Formula, Symmetry, Case, Functional, Remark, Result
cubic BAs, F-43m, "Ti on B's site, net spin 1 μB at charge 0 and 2 μB at charge -1", hybrid DFT (HSE06), -, E(-/0) - E_VBM 1.36 eV; E_CBM - E(-/0) 0.46 eV
reaction CoCp(CO)2(g) + 4 SiH3Cl(g) → CoSi2(s) + CpH(g) + 2 SiCl2(g) + 2 CO(g) + 11/2 H2(g), -, -, ωB97M(2) with measured sublimation enthalpies and rev-vdW-DF2's formation energy of the solid, the same calculation in ωB97M-V missed its lab check, heat of reaction at 298 K (ΔH) 4.10 eV
InGaZnO4, P2/m, "interstitial N, Ga and Zn ordered in rows, charge 0, spin 1/2, about Cs symmetry, nucleus: Zn with 4 O at 1.96 to 1.99 Å, 3.22 Å from the atom with the most spin, mean of 2 alike", r2SCAN on HSE06 geometries, the isotropic part lacks core polarization, ⁶⁷Zn isotropic hyperfine interaction A_iso -0.37 MHz; b(⁶⁷Zn) (hyperfine convention A∥ = a + 2b) 0.16 MHz
4H-SiC, -, "Pt at the Si position, 4H polytype, charge 0, spin 1, on the hexagonal site of Si, about Cs symmetry, nucleus: Si with 4 C at 1.85 to 1.89 Å, 3.13 Å from the atom with the most spin, mean of 2 alike", PBEsol on HSE06 geometries, the ground state is unsure, net spin within the atom's Voronoi cell 0.030 electrons
O_i in a supercell of m-HfO2(010) between TiN(001) electrode slabs with an added 3.7 O per nm², -, "9.4×10¹³ defects/cm² in monoclinic HfO2, 6.7 Å from the electrode's outermost atomic layer at interface 1", DFT (r2SCAN), one site in one model; a lone defect's would differ; only one void was searched; not checked against measurements, "defect formation energy for electrons exchanged with the electrode Fermi level, with respect to O2 molecules -0.97 eV"
nitrogen substituting for oxygen together with added fluorine near the amorphous HfO2/amorphous In2O3 interface, -, distance from interface 1 into the amorphous In2O3: 5.5 Å, hybrid DFT (HSE06), one site in one model; one charge is only metastable; the glass itself may hold the carrier; includes a wider rearrangement of the stack; an unsure charge correction; its depth differs with its charge; this method missed its lab check, "E_t − E_v (+6/+5), a-In2O3 2.91 eV"
monoclinic HfO2, P21/c, "Sr on Hf's site next to interstitial H, charge 0, spin 1/2, about C1 symmetry", hybrid DFT (HSE06), this charge is never the stable one, combined contribution of all hydrogen atoms to the net spin magnetisation 0.00 electrons; combined contribution of all hafnium atoms to the net spin magnetisation -0.03 electrons; combined contribution of all oxygen atoms to the net spin magnetisation 1.01 electrons; combined contribution of all strontium atoms to the net spin magnetisation 0.02 electrons
"1st intermediate of Ge-O cleavage by aq. HF2⁻ (Ge(OH)3-OGe(OH)3, cluster model for GeO2)", -, "1 further explicit water, etchant at 1 mol/L, associative path; at this point: adduct", B3LYP-D4/C-PCM, -, Ge-O bond distance (bond to the leaving group) 1.911 Å; new Ge–F bond length 1.865 Å; bond angle between the newly attached and departing groups 179 degrees
Al(CH3)I* dissociating to AlI* + CH3* on Al/Cu-terminated η2 CuAl(001) in the b < c < a axis convention, -, -, harmonic transition-state theory on optB88-vdW//rev-vdW-DF2, the same calculation in rev-vdW-DF2 missed its lab check on barriers, "log10 of the forward rate coefficient in s⁻¹ at 200 °C 5.6; log10 of the forward rate coefficient in s⁻¹ at 300 °C 6.7; log10 of the forward rate coefficient in s⁻¹ at 400 °C 7.5; log10(k_rev/s⁻¹) at 300 °C, per site at unit coverages 6.1"
antipolar orthorhombic (Pbca) Hf0.5Zr0.5O2 with Tb on 6.25% of the cation sites and compensating vacancies on 1.56% of the O sites, -, "stress-free, one quasi-random Hf15Zr15Tb2O63 cell", DFT-LDA, not checked against measurements, shortest axis of the pseudocubic unit cell 4.986 Å; intermediate pseudocubic lattice constant 5.046 Å; maximum pseudocubic lattice parameter 5.208 Å
SrTiO3 (amorphous), -, "reaction Ti-O + NH3 → Ti-NH2 + H-O of one molecule with one Ti-O bond, at one 1.98 Å bond picked for a low transition state and for a low product, with the attacked Ti bonded to 5 O, and the leaving O to 3 Ti and 1 Sr at angles of 96°, 107° and 156° to the bond, in the product", r2SCAN+rVV10, a learned potential made the glass; other bonds change too; the attacked bond doesn't fully break, Bader charge on the attacked Ti atom 2.25 e; net Bader charge on the departing O -1.38 e; partial charge (Bader) on the molecule's N -1.41 e; atoms-in-molecules (AIM) net charge of the transferred hydrogen 0.61 e
SiH3N(CH3)2* dissociation into SiH2N(CH3)2* and H* on Si-terminated Mo3Si(110) with 8.9 preadsorbed Cl atoms per nm², -, in-plane cell area 1.35 nm², rev-vdW-DF2, "this method missed its lab check on clean surfaces' barriers; the layer rearranges into a higher form than its reference, and a lower one may exist; it binds differently on the clean surface", "ΔE_a,app (covered − clean), with gas-phase reference states 3.31 eV"
Si-I, -, "Pt substitutional adjacent to a S substitutional, charge-state-specific ground-state geometry", DD-r2SCAN, -, "lowest principal value of the elastic dipole tensor for q = +1, E_F = E_VBM (positive = expansive) -10.8 eV; middle eigenvalue of the elastic dipole tensor, charge state +1, E_F at the valence band maximum (positive for lattice expansion) -3.1 eV; largest eigenvalue of the defect force-dipole tensor at charge +1, with the Fermi level at the valence band edge (positive when the defect expands the lattice) 6.6 eV"
"diamond(111):H at one monolayer, one H bonded to each outermost C atom", -, "etch step (*C)3CH + CF3(g) → (*C)3C• + CHF3(g) (CF3• taking H), simulation cell of 0.88 nm²", transition-state theory on HSE06-D3(BJ)//r2SCAN+rVV10, this method missed its lab check on barriers; semilocal DFT tends to lower or remove radicals' barriers, log10(r/s⁻¹) for barrier crossing per vacant site from the gas at 1 Torr and 25 °C 1.4; log10(r/s⁻¹) for barrier crossing per vacant site from the gas at 1 Torr and 250 °C 1.8; log10(r/s⁻¹) for barrier crossing per vacant site from the gas at 1 Torr and 600 °C 2.2; decadic logarithm of the barrier-crossing rate constant in s⁻¹ from the adsorbed state at 25 °C 9.4; decadic logarithm of the barrier-crossing rate constant in s⁻¹ from the adsorbed state at 250 °C 10.4
amorphous In-Zn oxide (In:Zn = 1:3), -, "O atom (bonded to 4 Zn; 2.48 Å from the defect) at two interstitial H from a split H2 (charge 0; as one H on metal and a hydroxyl; the metals nearest to either H are Zn at 1.6 Å, Zn at 2.3 Å, Zn at 2.4 Å, Zn at 2.4 Å and Zn at 2.6 Å)", DFT (r2SCAN), not checked against measurements; a learned potential made the glass; with the core hole its sign may differ, "O 1s binding energy shift without final-state effects, relative to the O average in the defect-free film -0.11 eV; initial-state contribution to the O 1s binding energy shift, referenced to the same atom with no defect present -0.68 eV"
α-cristobalite SiO2(101) with 4.9 single silanols per nm², -, "reaction O-H* + GeCl4 + H2O → O-GeCl3* + HCl + H2O (first ligand exchange), 1.63 nm² cell", rev-vdW-DF2//r2SCAN+rVV10, r2SCAN+rVV10 missed its lab check on barriers; a higher saddle may lie on the way; a lower path may exist, "forward barrier from the adsorbed state 0.67 eV; saddle-point energy relative to the reactant asymptote -0.48 eV; E_b,rev from an intermediate state 0.32 eV; overall kinetic barrier (largest E_later − E_earlier over all pairs of states, counting desorption) 1.30 eV"
clean Au(100), -, "recoil ejection of Au from the surface, 0 K, 1.35 nm² cell, outermost Au kicked outward along the normal, 8 Au-Au bonds to the surface", DFT (r2SCAN), -, "mean length of the Au-Au bonds anchoring it to the surface, before the kick 2.89 Å; Bader partial charge on the recoil gold atom before it is kicked -0.04 e; mean Bader charge ⟨q_Au⟩ of its bonding partners before the recoil 0.00 e"
α-PdCl2(110) slab, -, "reaction Pd(PEt3)2* + 2 Cl* → Pd vacancy + PdCl2(PEt3)2(g) at a top Pd atom (originally bonded to 4 Cl), surface area of 1.55 nm² per cell", HSE06-D3(BJ)//r2SCAN+rVV10, not checked against measurements, etch product desorption energy 3.83 eV
Al diffusion along the Σ7 (111) twist grain boundary in fcc Cu, -, -, DFT (r2SCAN), this method missed its lab check, "relative energy of substitutional Al, referenced to the most stable Al state there 0.00 eV; substitutional aluminum–copper vacancy pair energy relative to the most stable aluminum state there 0.56 eV"
gas-phase Cr(CO)4(N2) fragmentation yielding Cr(CO)3(N2) and CO, -, -, PBE0-D3(BJ)//ωB97X-D3(BJ), not checked against measurements, 0 K bond dissociation energy 1.72 eV
hydroxylated anatase TiO2(001) surface (4.7 terminal OH/nm²), -, "surface Ti atom (bonded to 6 O; 1.5 Å below the adsorbate-free surface's top heavy atom) beside intact adsorbed SiHCl3, 0.78 nm⁻² coverage", r2SCAN on r2SCAN+rVV10 geometries, the real surface's full reconstruction is left out, atoms-in-molecules (AIM) charge on Ti in the ground state 2.34 e; Bader charge of Ti with the core hole (hole charge included) 2.14 e
gas-phase ligand exchange between TaI5 and GeH4 to form TaHI4 and GeH3I, -, -, r2SCAN-D4//ωB97X-D3(BJ), not checked against measurements, molar reaction enthalpy Δ_rH at T = 298 K 21.4 kJ/mol
the intermediate in the aqueous cleavage of the Zr-O bond of Zr(OH)3-OZr(OH)3 (a cluster model of ZrO2) by F⁻, -, "4 further explicit waters, etchant at 1 mol/L, a path on which the metal first binds the new group; at this point: with the bond whole and a new group other than water on the metal", ωB97M-V/SMD//B3LYP-D4, -, Zr-O WBO (bond to leaving group) 0.43; IAO partial charge of the central Zr 1.76 e; IAO partial charge of the leaving oxygen atom -0.83 e; Wiberg bond index (WBI) for the new Zr-F bond 0.61
the gas-phase ligand exchange Pt(CH3)2F4 + Al(CH3)3 → Pt(CH3)3F3 + Al(CH3)2F, -, -, CCSD(T)//ωB97X-D3(BJ), "not checked against measurements; a species has a lower, rearranged form", molar reaction enthalpy Δ_rH at T = 298 K -239.9 kJ/mol